[r2SCAN] Ho3ReB7 [Cmcm], neutral Ho vacancy, site 4c at 0 0.24 0.25, Ho-rich: formation energy before geometry optimization = 5.32 eV, change in total magnetic moment excluding 4f moments = 0.0 Bohr magnetons
[r2SCAN+rVV10] monoclinic TaS3 [P2_1/m, #11], point defect V_S×, 2e site (0.84, 0.25, 0.93), under S-rich conditions: formation energy before geometry optimization = 1.55 eV, net magnetic moment change Δμ = 0.0 Bohr magnetons